Calculated properties

At the vdW-DF2 level, NiPtRu₆W₄ [P1] (remark: doubtful: it includes the strain energy of another functional's geometry) shows a ΔH_mix relative to W₂Ru₃Ni (Cm) and W₂Ru₃Pt (Cm) of -1.483 meV/atom.